Simulation summary

1. Dy2O2Te (space group I4/mmm): r2SCAN valence-band hole effective mass within the ab plane 0.32 mₑ, c-axis hole effective mass 5.2 mₑ
2. AlCsP2Se7 (space group C2, #5): r2SCAN+rVV10 hole effective mass along the b axis 1.1 mₑ, hole effective mass m_h* at 9° to the [101] axis 1.1 mₑ, hole effective mass at 23° from the c axis 4.4 mₑ
3. Br2ClMgNa (space group Cmcm, #63): r2SCAN c-axis hole effective mass 1.3 mₑ, hole effective mass along the b axis 1.7 mₑ, m_h* (∥ a) 4.2 mₑ
4. C15H7N3S2 (space group P21/m, #11): r2SCAN+rVV10 hole effective mass along the b axis 3.0 mₑ, m_h* (∥ a) 3.9 mₑ
5. barium praseodymium ruthenium oxide Ba2PrRuO6 (space group C2/m, #12): r2SCAN hole effective mass along the b axis 2.0 mₑ, c-axis hole effective mass 2.3 mₑ, hole effective mass along a* 33 mₑ
6. AsCsF6K2 (space group P21/c, #14): r2SCAN hole effective mass along the b axis 4.6 mₑ, hole eff. mass (5° from a) 7.5 mₑ, hole effective mass at 5° from the normal to the ab plane 30 mₑ
7. C10H4I2O3 (space group P-1, #2): r2SCAN+rVV10 hole effective mass m_h* at 19° to the [1−1−1] axis 1.7 mₑ, hole eff. mass (18° from a) 2.9 mₑ, hole effective mass at 19° from the normal to the ab plane 6.4 mₑ
8. chalcopyrite BeGeN2: r2SCAN valence-band hole effective mass within the ab plane 0.81 mₑ, c-axis hole effective mass 0.94 mₑ
9. C10H9Br4N3Pt (space group P21/m): r2SCAN+rVV10 hole effective mass along the b axis 0.85 mₑ, hole eff. mass (7° from a) 9.3 mₑ, hole effective mass at 7° from the normal to the ab plane 16 mₑ
10. C12H14Cl4N4O2Pt (space group P-1, #2): r2SCAN+rVV10 hole eff. mass (3° from a) 17 mₑ
11. potassium terbium dysprosium selenide K3Tb2DySe6 (space group C2/m, #12): r2SCAN+rVV10 hole effective mass along the b axis 0.50 mₑ, m_h* (∥ a) 0.50 mₑ, effective hole mass along the ab-plane normal 2.9 mₑ
12. Br6H2Si (space group C2/c, #15): r2SCAN+rVV10 hole effective mass at 13° from the normal to the ab plane 3.3 mₑ, hole effective mass along the b axis 7.6 mₑ, hole eff. mass (13° from a) 8.5 mₑ
13. As2Ba3Sb4Sr3 (space group P-62m, #189): r2SCAN+rVV10 valence-band hole effective mass within the ab plane 0.93 mₑ, c-axis hole effective mass 0.42 mₑ
14. C7H13Cl3HgN2 (space group Cc, #9): r2SCAN+rVV10 hole effective mass at 2° from the c axis 3.0 mₑ, hole effective mass along the b axis 13 mₑ, effective mass of holes at 2° to the bc-plane normal 32 mₑ
15. IrTlPbH6 (space group P3m1): r2SCAN valence-band hole effective mass within the ab plane 2.0 mₑ, c-axis hole effective mass 2.8 mₑ
16. strontium chromium tin oxide Sr3CrSn2O9 (space group C2/m, #12): r2SCAN+U hole effective mass along the b axis 5.0 mₑ, hole effective mass at 3° from the c axis 6.1 mₑ, effective mass of holes at 3° to the bc-plane normal 14 mₑ
17. C20H26CuN4O8 (space group P-1, #2): r2SCAN+rVV10 m_h* (∥ a) 1.3 mₑ
18. calcium bismuth phosphide Ca3BiP (space group Pnma, #62): r2SCAN+rVV10 hole effective mass along the b axis 0.41 mₑ, m_h* (∥ a) 0.67 mₑ, c-axis hole effective mass 1.3 mₑ
19. C15H15FN2OS (space group Cc, #9): r2SCAN+rVV10 hole effective mass at 3° from the normal to the ab plane 1.2 mₑ, hole eff. mass (3° from a) 2.2 mₑ
20. alpha-copper pyroarsenate: r2SCAN hole eff. mass (16° from a) 2.1 mₑ, hole effective mass at 16° from the normal to the ab plane 12 mₑ
21. indium gallium arsenide In2GaAs3 (space group I-4m2, #119): r2SCAN+rVV10 valence-band hole effective mass within the ab plane 0.33 mₑ, c-axis hole effective mass 0.41 mₑ
22. sodium cadmium hafnium oxide Na2CdHfO4 (space group P2/m, #10): r2SCAN hole effective mass along the b axis 0.68 mₑ, m_h* (∥ a) 1.7 mₑ
23. BaH2O8Te2 (space group P21/c, #14): r2SCAN hole effective mass along the b axis 11 mₑ, hole effective mass m_h* at 9° to the [10−1] axis 19 mₑ, effective mass of holes at 20° to the bc-plane normal 28 mₑ
24. sodium lead telluride Na2Pb3Te4 (space group C2/m, #12): r2SCAN+rVV10 hole effective mass along the b axis 0.29 mₑ, hole eff. mass (11° from a) 0.38 mₑ, hole effective mass at 11° from the normal to the ab plane 6.0 mₑ